{"formula": "Co on W's site beside O on Se's site in free-standing monolayer 2H-WSe2", "xc": "r2SCAN+rVV10", "remark": "a lower bound, as the guest's own compounds aren't counted; not checked against measurements", "E_f(q = 0) (W-rich, Co from hcp Co, O from O2 gas) [eV]": 0.33, "E_f(q = 0) (Se-rich, Co from hcp Co, O from O2 gas) [eV]": -0.48}
{"formula": "adatom of Al on the S face of free-standing Janus 2H-WSSe monolayer", "xc": "r2SCAN+rVV10", "remark": "depends on the cell's size; not checked against measurements", "defect formation energy in the neutral charge state, with the Al chemical potential set by fcc Al [eV]": 2.34}
{"formula": "substitutional Se on the S site in a freestanding puckered SnS monolayer", "xc": "r2SCAN+rVV10", "remark": "not checked against measurements", "charge-neutral formation energy, solid Se and α-S references [eV]": 0.15}
{"formula": "Al on Mo's site beside a vacancy of S in free-standing monolayer 2H-MoS2", "xc": "rev-vdW-DF2", "remark": "a lower bound, as the guest's own compounds aren't counted; not checked against measurements", "E_form of the neutral defect, Mo-rich, Al reference: fcc bulk [eV]": 3.38, "E_form of the neutral defect, S-rich, Al reference: fcc bulk [eV]": 2.04}
{"formula": "NO-substituted 1T-SnS2 single layer, NO on the S sublattice, free-standing", "xc": "HSE06", "remark": "not checked against measurements", "formation energy when neutral (from N2 gas, O2 gas and α-S) [eV]": 1.14}
{"formula": "substitutional Sc on the S site in freestanding 2H-WS2 monolayer", "xc": "rev-vdW-DF2", "remark": "a lower bound, as the guest's own compounds aren't counted; not checked against measurements", "formation energy of the neutral defect (W-rich, Sc from hcp Sc) [eV]": 1.09, "formation energy of the neutral defect (S-rich, Sc from hcp Sc) [eV]": 2.33}
{"formula": "substitutional Zn on the Hf site in freestanding 1T-HfS2 monolayer", "xc": "HSE06", "remark": "not checked against measurements", "formation energy when neutral (from hcp Zn and hcp Hf) [eV]": 5.60}
{"formula": "substitutional S on the Se site in a freestanding puckered GeSe monolayer", "xc": "HSE06", "remark": "not checked against measurements", "E_f(q=0) relative to α-S and solid Se [eV]": -0.06}
{"formula": "substitutional F on the Se site in a freestanding puckered SnSe monolayer", "xc": "r2SCAN+rVV10", "remark": "not checked against measurements", "formation enthalpy of the neutral defect with respect to F2(g) and Se(s) [eV]": -1.52}
{"formula": "Fe on Mo's site beside a vacancy of Te in free-standing monolayer 2H-MoTe2", "xc": "r2SCAN+rVV10", "remark": "a lower bound, as the guest's own compounds aren't counted; not checked against measurements", "defect formation energy in the neutral charge state, Mo-rich limit, bulk bcc Fe as the Fe reservoir [eV]": 3.10, "defect formation energy in the neutral charge state, Te-rich limit, bulk bcc Fe as the Fe reservoir [eV]": 2.77}
{"formula": "Sb on S's site in free-standing monolayer GaS", "xc": "HSE06", "remark": "not checked against measurements", "charge-neutral formation energy, solid Sb and α-S references [eV]": 2.82}
{"formula": "Mn on Mo's site beside an adatom of H in free-standing monolayer 2H-MoSe2", "xc": "r2SCAN+rVV10", "remark": "the same atoms are lower as another defect; a lower bound, as the guest's own compounds aren't counted; not checked against measurements", "defect formation energy for q = 0, Mo-rich limit, Mn in equilibrium with α-Mn, H in equilibrium with H2 gas [eV]": 2.14, "defect formation energy for q = 0, Se-rich limit, Mn in equilibrium with α-Mn, H in equilibrium with H2 gas [eV]": 0.09}